Calculated properties

With r2SCAN+rVV10, we obtain for Tl4CePu3S8 (space group R-3m) an E(VB) − E(VB−1) in the spin channel of the valence-band maximum of 0.45 eV and an energy offset to the valence-band maximum of the other spin channel of 1.20 eV.
With r²SCAN, we obtain for RbNaNiAs2 (space group Cmcm) a mean atomic volume of 24.2 Å^3/atom.
With r²SCAN, we obtain for Y4AlSe2S (space group P2/m) a mean atomic volume of 24.2 Å^3/atom.
Calculations on NiCu3 (space group P4/mmm) with r²SCAN yield a 450 nm reflectance of 59 %, a 550 nm reflectance of 64 %, a 633 nm reflectance of 67 % and a 650 nm reflectance of 68 %.
With r2SCAN+rVV10 shifted to the HSE06 gap, we obtain for Pb2HgCl4 (space group C2/m) a long-wavelength limit of the optical refractive index n∞ of 2.13, an optical permittivity ε_opt of 4.54, an index of refraction n for 589 nm light of 2.31, a static electronic birefringence of 0.220, a 589 nm birefringence of 0.448 and a direct absorption onset at α = 1 μm⁻¹ of 2.34 eV.
Calculations on LiNH2SO3 (space group Pca21) with r²SCAN yield a C44 of 15.5 GPa, a C55 of 9.4 GPa and a C66 of 8.6 GPa.
Calculations on La3NiAl3Sn2 (space group P-62m) with r²SCAN yield a real part of the dielectric constant at a wavelength of 633 nm of 4.0 and an imaginary permittivity ε″ at 633 nm of 24.
With r²SCAN, we obtain for RaSrPdF6 (space group Aea2) a mean atomic volume of 17.5 Å^3/atom.
With r²SCAN, we obtain for Y2Pd9Sb (space group P4/mmm) a Bader partial charge averaged over Y sites of 1.74 e, a Bader partial charge averaged over Pd sites of -0.46 e and a Bader partial charge averaged over Sb sites of 0.67 e.
With r²SCAN, we obtain for Hf2NbRu5B2 (space group P4/mbm) a bare Drude plasma energy of 2.80 eV, a minimum unscreened ħω_p over polarizations of 2.64 eV, a lowest plasmon energy of 14.96 eV, an αs (opaque sample) of 47 %, a visible light transmittance of a 10 nm film of 13 % and a hyperbolic window width of 0.00 eV.
With r²SCAN, we obtain for Mg2ZrPt3 (space group P-3m1) an ε″ (interband, 3 eV) of 8.3 and an ε″ (interband, 5 eV) of 8.6.
Calculations on K2PtO2 (space group Immm) with r²SCAN yield an electron effective mass me* along the b direction of 1.8 m0, a me* along a of 3.7 m0 and an electron effective mass me* along the c direction of 25 m0.
Calculations on Sr2Pt4Ga3Bi (space group P-4m2) with r²SCAN yield a ⟨V_Bader⟩(Sr) of 18.3 Å3, a ⟨V_Bader⟩(Pt) of 26.3 Å3, a ⟨V_Bader⟩(Ga) of 15.3 Å3 and a ⟨V_Bader⟩(Bi) of 23.9 Å3.
With r2SCAN shifted to the HSE06 gap, we obtain for Rb2NiCo2S4 (space group Fmmm) a refractive index along the a axis at 589 nm of 2.86, a b-axis refractive index at 589 nm of 2.74 and an index of refraction for c-polarized light (589 nm) of 2.38.
With r²SCAN, we obtain for Ca2Ni3Zn2 (space group C2/m) an unscreened plasma frequency of 3.87 eV, a Fermi velocity vF (rms) of 4.34 ×10⁵ m/s, a ρ·λ of 15.2 ×10⁻¹⁶ Ω m², a minimum unscreened plasma frequency of 3.27 eV, a maximum plasma energy ħω_p of 4.16 eV and an electrical resistivity times electron mean free path (ρ·λ) for transport along the best axis of 13.5 ×10⁻¹⁶ Ω m².
Calculations on double perovskite Na2LiAlH6 with r²SCAN yield an average electron effective mass of 0.51 m0.